low-cristobalite SiO₂(101) (single-silanol coverage: 4.9 nm⁻²), band of the symmetric C-H stretch of CH3 bonded to Si (3 modes per cell) at the reacting site after the step Hf-O-H* + SiMe3(NMe2) → Hf-O-SiMe3* + HNMe2 (earlier: HfCl4 binds at O-H and loses Cl as HCl, then H2O replaces the grafted group's Cl with OH, releasing HCl (three times)), simulation cell of 1.6 nm² by r²SCAN+rVV10 (remark: not checked against measurements; the product may have lower forms) => IR intensity per cell with the field normal to the surface 4.5 km/mol
a-GaZnO (Ga:Zn = 1:2), Ga atom (bonded to 4 O; 3.77 Å from the defect) at an O vacancy (charge 0; the missing O was bonded to 1 Ga and 3 Zn; nearest metals Zn at 1.5 Å, Ga at 1.7 Å, Zn at 2.2 Å, Zn at 2.2 Å and Zn at 3.3 Å) by HSE06 on r²SCAN geometries (remark: such values missed their lab check; a learned potential made the glass) => ⁷¹Ga quadrupole coupling constant (C_Q) 17.6 MHz
splitting of surface-bound HCOOH into surface-bound HCOO and one hydrogen adatom on iridium (111) precovered with methylcyclopentadienyl at an areal density of 1.9 nm⁻², A = 1.61 nm² by rev-vdW-DF2 (remark: not checked against measurements) => reaction energy relative to isolated adsorbed species, without coadsorbate interactions -0.64 eV
bond cleavage in CoH(PF₃)₄* yielding Co(PF₃)₄* and H* on the Co/Si-terminated (100) facet of CoSi decorated with Si adatoms at 12.8 nm⁻², A = 1.56 nm² by optB88-vdW//rev-vdW-DF2 (remark: the same calculation in rev-vdW-DF2 missed its lab check on clean surfaces' barriers; no saddle was found on the path; the clean surface's cell may differ in width; the clean surface's value is doubtful) => change in energy of the proposed path's highest point on going from the clean to the covered surface, both measured from the gas 0.09 eV
PF₃(ads) → PF₂(ads) + F(ads) on Si-terminated Mo₅Si₃(110) by optB88-vdW//rev-vdW-DF2 (remark: the same calculation in rev-vdW-DF2 missed its lab check) => activation barrier relative to the adsorbed reactant 0.88 eV, apparent activation energy relative to the gas-phase reactant -0.36 eV
amorphous Ta2O5, reaction Ta-O + CH3OH → Ta-OCH3 + H-O of one molecule with one Ta-O bond, at one 1.9 Å bond picked for a low transition state, with the attacked Ta bonded to 6 O, and the leaving O to 2 Ta at an angle of 130° to the bond by PBE0-D3(BJ) on r²SCAN+rVV10 geometries (remark: not checked against measurements; a learned potential made the glass; other bonds change too; the search is unsure in glasses with a metal) => relative energy ΔE of the reactant complex (free gas + empty glass = 0) -0.21 eV
Nb2N (P-31m), Ca migration by the vacancy mechanism, on Nb's site, paired with a vacancy of Nb by optB86b-vdW on r²SCAN geometries (remark: not checked against measurements; activation energies built on it missed their lab check) => in-plane migration barrier, (001) plane 3.46 eV, upper bound on the migration barrier for three-dimensional diffusion 3.72 eV, E_saddle,max (solute hops) − E_min (solute–vacancy pair) 1.79 eV
GaAs(100)-(2×2), ending in As dimers with one H each, etch step *Ga + *AsH + HF(g) + NH3(g) → *Ga-F + *AsH-H + NH3(g) (HF splitting its H-F bond over Ga and AsH, with NH3 as the proton's relay), 1.28 nm² cell by r²SCAN+rVV10 (remark: not checked against measurements; a higher saddle may lie on the way; a lower path may exist; the saddle covers only a later part of the step) => E_a from the adsorbed state 0.97 eV, transition-state energy vs. reactants at infinite separation -0.18 eV
clean 2×1 Si(001) with all top-layer sites occupied by antimony, reaction Pb (adatom) + Sb (top layer) → Pb (top layer) + Sb (adatom) (incorporation of an adatom), surface supercell of 2.36 nm² by rev-vdW-DF2//r²SCAN+rVV10 (remark: not checked against measurements; includes a rearrangement of the surface) => incorporation energy ΔE (exothermic negative) 0.75 eV
the aqueous oxidation of the Si-Si bond of SiH2(OH)-SiF3 (a cluster model of silicon) by HO2⁻, 3 further explicit waters, etchant at 1 mol/L, an alternative to the lowest path found, multistep oxidation by r²SCAN-D4/SMD//B3LYP-D4 (remark: this method missed its lab check) => largest free energy barrier at 25 °C measured from the reactants or any preceding minimum 50.4 kJ mol⁻¹
amorphous In-Ga oxide (In:Ga = 3:1), O atom (bonded to 3 In and 1 Ga; to 2 In and 2 Ga without the defect; 3.59 Å from the defect) at an O vacancy holding one H (charge +1; as H on metal; the missing O was bonded to 2 In and 2 Ga; nearest metals Ga at 1.9 Å, In at 2.3 Å, Ga at 2.4 Å, In at 2.5 Å and Ga at 3.4 Å) by LAK on r²SCAN geometries (remark: such values missed their lab check; a learned potential made the glass; the structure isn't a minimum in HSE06; includes a lasting rearrangement of the glass) => oxygen-17 quadrupolar coupling C_Q -2.95 MHz
cluster of 5 Ti atoms on the clean (100) surface of distorted cubic TaN, most stable configuration found, no reaction with the surface by PBEsol (remark: the same calculation in r2SCAN+rVV10 missed its lab check; the intact adatom is only metastable; a larger cell may hold a lower, longer shape; rests on an intact structure that is metastable against reacting with the surface; a soft, vacancy-free slab, unlike the real crystal) => binding energy per atom relative to isolated adatoms (positive = bound) 1.11 eV, binding energy of one atom to the rest of the adsorbed cluster, relative to an isolated adatom (positive if bound) 1.04 eV
alpha-Al2O3 (R-3c), La on Al's site next to Zn on Al's site, in its lowest form at each charge by HSE06 (remark: not checked against measurements) => relaxation volume ΔV_rel of the 0 charge state 22.2 Å3
IrO2 (P42/mnm), interstitial Ge by r²SCAN (remark: not checked against measurements; it pushes an atom of Ir off its site) => solution energy of Ge relative to bulk Ge 3.26 eV
aqueous conversion of [Ga(C5H7NO4)(H2O)3]⁺ (octahedral, singlet, ligand bound by 1 amine N and 2 carboxyl O) to [Ga(C5H8NO4)(OH)(H2O)2]⁺ (octahedral, singlet, ligand bound by 1 amine N and 2 carboxyl O, protonated at carboxyl O), balanced by liquid water; ligand, in any protonation state: L-glutamate by LC-ωPBE-D3(BJ)/SMD//B3LYP-D4 with no outer waters (remark: not checked against measurements) => standard free energy change ΔG° at 25 °C 6.9 kJ mol⁻¹
outward migration of oxygen at the Ni/Si-terminated (010) surface of NiSi, axis setting b < a < c, 1.7 O atoms nm⁻², from the most stable site in the 2.15–4.3 Å depth window to that in the 0–2.15 Å window by BEEF-vdW + harmonic transition-state theory on rescaled rev-vdW-DF2 geometries and vibrations (remark: not checked against measurements; metastable, as a structure with a displaced host atom lies lower; rough, as the saddle is mainly a motion of other atoms; the saddle leads to a state with a displaced host atom) => base-10 logarithm of the rate constant in s⁻¹ at 200 °C 11.8, base-10 logarithm of the rate constant in s⁻¹ at 300 °C 12.0, base-10 logarithm of the rate constant in s⁻¹ at 400 °C 12.2
bixbyite In2O3 (Ia-3), Mg on In's site next to a vacancy of O, on the In site with 6 O neighbours at a mean 2.19 Å, net spin 1 μB at charge +2 and 0 μB at charge +1, in a metastable form at charge +1 by HISS (remark: such barriers missed their lab check, and real ones can be far lower) => classical barrier to electron trapping by the defect in charge state +2, from configuration-coordinate curves 0.29 eV
single Cr atom adsorbed on graphene by transition-state theory on PBEsol (remark: the same calculation in r2SCAN+rVV10 missed its lab check on barriers; the prefactor is assumed, and may be tenfold off; only a scale, as the barrier is under 3 kT) => Γ_hop per path in the easiest direction at 25 °C 3.9e+11 s⁻¹, Γ_hop per path in the easiest direction at 100 °C 8.5e+11 s⁻¹, Γ_hop per path in the easiest direction at 250 °C 2.3e+12 s⁻¹, Γ_hop per path in the easiest direction at 400 °C 4.1e+12 s⁻¹
bare Mo(110) surface, band of the umbrella of CH3 bonded to three Mo (mixed with the antisymmetric deformation of CH3 bonded to three Mo; one mode per cell) at the reacting site before the step Me* → CH2* + H* (earlier: Me is adsorbed alone), simulation cell of 1.1 nm² by r²SCAN+rVV10 => assigned motion's contribution to the vibrational band 78 %
diamond-cubic Ge (Fd-3m), N on Ge's site next to interstitial O, at the measured lattice, charge 0, C1 symmetry, local vibrational mode: the 2nd highest of 4 by HSE06 (remark: the cell may be too small) => ω_harm (64-site cell, 1 k-point) 647 cm⁻¹
Si(100)-(2×1), with one H on each dimer atom, reaction Si-H* + Si3H8 → Si-SiH2(SiH3)* + SiH4 (ligand exchange on a hydrogen-ended surface), 1.18 nm² cell by r²SCAN+rVV10 (remark: its k-points omit Γ, so the gap may be too wide) => slab LUMO energy relative to vacuum after the reaction step (any gaseous product removed) -3.55 eV
a-InZnO (In:Zn = 1:5), O atom (bonded to 1 In and 3 Zn at 1.98 to 2.13 Å) (the lower in coupling of 2 such), quenched, defect-free, sample ID 6 by LAK on r²SCAN geometries (remark: such values missed their lab check; a learned potential made the glass; the sign means little, as η is near 1) => oxygen-17 quadrupolar coupling C_Q -0.98 MHz
fluorinated hexagonal (wurtzite) ZnO(101̄0) with a surface F density of 11.9 nm⁻², I atom (bonded to 2 Zn of the surface) of reacted SiH2I2 (split into FH2ISi (with F from the slab, with no bond to the surface) and I (on Zn)), adsorbate coverage of 0.75 per nm² by r²SCAN+rVV10 (remark: the surface is metastable, as it has a lower form; other products may be lower) => shortest I–Zn bond length to the surface 2.56 Å, longest I–Zn(surf) bond length 2.58 Å, z coordinate relative to the highest non-hydrogen atom of the slab without adsorbate 0.2 Å
monoclinic ZrO₂, substitutional Pd on the Zr site, spin state with total moment 2 μB for defect charge +2 and 1 μB for defect charge +1, metastable form of the defect at charge +1 by HISS + one-dimensional multiphonon theory with HSE06 coupling (remark: the same atoms are lower as another defect; the host also self-traps holes; such values missed their lab check badly, and real capture can be far faster) => direct multiphonon hole capture cross-section at room temperature, charge state +1 2.4e-17 cm²
decomposition of surface-bound SiH₃Cl to surface-bound SiH₂Cl and H on Si-terminated IrSi(011) (b < a < c) bearing an Ir precoverage of 19.1 per nm², A = 1.57 nm² by harmonic transition-state theory on RPBE//rev-vdW-DF2 (remark: it may split as it lands; the saddle is mainly another motion than the bond's breaking) => decadic logarithm of the forward rate coefficient in s⁻¹ at 200 °C 10.1, decadic logarithm of the forward rate coefficient in s⁻¹ at 300 °C 10.4, decadic logarithm of the forward rate coefficient in s⁻¹ at 400 °C 10.7
solution-phase reaction H₂O + ZrF₃(NH₂) → NH₃ + ZrF₃(OH) (solvent: water), in pure water, 1 M undissociated molecules, continuum solvation only by LC-ωPBE-D3(BJ)/SMD//B3LYP-D4 (remark: checked against only a few measurements) => change in Gibbs energy on reaction at 25 °C -74.1 kJ mol⁻¹
AlN, substitutional vanadium on the Al site, charge 0, spin 1, about C3v symmetry, nucleus: N with 3 Al at 1.88 Å and 1 V at 2.01 Å, 2.01 Å from the atom with the most spin by r²SCAN on HSE06 geometries => quadrupolar coupling constant C_Q for nitrogen-14 0.06 MHz, integrated spin magnetization in the atom's Voronoi volume 0.030 electrons
low-density non-crystalline InGaZnO₄ (mass density 5.24 g/cm³), Ga atom (bonded to 4 O; 3.86 Å from the defect) at an O vacancy (charge 0; the missing O was bonded to 2 Ga and 1 Zn; nearest metals Ga at 1.3 Å, Ga at 1.5 Å, Zn at 3.1 Å, Ga at 3.9 Å and In at 3.9 Å) by LAK on r²SCAN geometries (remark: such values missed their lab check; a learned potential made the glass) => ⁷¹Ga quadrupole coupling constant (C_Q) -8.0 MHz
an As vacancy near the interface of pseudomorphic Al0.25Ga0.75As on GaAs(001), 6.4 Å into the GaAs from interface 1, at a site bonded to 4 Ga by HSE06 (remark: one site in one model; the defect moves or rebonds away from this site) => net magnetic moment (spin only) in charge state -3 0.00 Bohr magnetons, minimum gallium–gallium separation across the vacancy in the -3 charge state 2.41 Å
bulk Ga2O3 (C2/m), etch reaction 1/2 Ga2O3(s) + 3 HCl(g) + 2 CH3CN(g) → GaCl3(CH3CN)2(g) + 1.5 H2O(g) by r²SCAN+rVV10 => overall energy of reaction per atom etched -1.15 eV
hexagonal La2O3 (P-3m1), Co on La's site, charge 0, spin 2, about Cs symmetry, nucleus: O with 1 Co at 1.95 Å and 3 La at 2.48 to 2.53 Å, 1.95 Å from the atom with the most spin by PBEsol on HSE06 geometries => ¹⁷O A_iso -9.29 MHz, axial component of the ¹⁷O hyperfine tensor, (A∥ − A_iso)/2 3.42 MHz, ¹⁷O quadrupole coupling constant -2.79 MHz, integrated spin magnetization in the atom's Voronoi volume 0.183 electrons
substrate-free film of 6 cation layers cut parallel to (001) from crystalline SnO₂ of the α-PbO₂ structure type (Pbcn), indexed using lattice parameters 4.7, 5.7 and 5.2 Å, 2×1 simulation cell, 3 HF per 54 Å² added to each of the two surfaces by one-shot HSE06 on r²SCAN+rVV10 orbitals and geometries (remark: not checked against measurements; sensitive to the arrangement of H; the k-mesh can miss a band edge) => electron affinity (EA) based on the bulk conduction band edge, averaged over the top and bottom surfaces 6.63 eV